Calculated properties

InS (P6₃/mmc) by PBE0@PBE (remark: doubtful: the k-mesh, or the interpolation on it, may be too coarse) -> computed smallest valence-to-conduction band gap at the same k-point 2.281 eV [measured: InS (β, orthorhombic): smallest direct gap = 2.58 eV]
InGa₂PAs₂ (Imm2), (100) face, 6.1-Å-thick slab by PBE -> computed smallest valence-to-conduction band gap at the same k-point 0.880 eV